Simulation summary

Fe2SnSi3 in I4mm; r²SCAN; magnetization M 0.35 μ_B/atom
Zr5Zn in P4/mmm; GGA-PBEsol; density of states within about 0.2 eV of the Fermi energy 1.211 states/eV per atom; isotropically averaged Drude plasma energy 4.108 eV; unscreened plasma energy in the basal plane 4.597 eV; orientation-averaged ρλ product 11.27 10⁻¹⁶ Ω m²; ρ_0λ within the basal plane 8.820 10⁻¹⁶ Ω m²; ρλ figure of merit for c-axis transport 25.28 10⁻¹⁶ Ω m²
MoNiAs in P-62m; r²SCAN; formation energy -0.21 eV per atom
GeTa3C3Sn in Amm2; HSE; formation energy 0.35 eV per atom